1. Ag3F4 (I4/mmm): r²SCAN mean interband ε2 from 800 to 2500 nm 2.7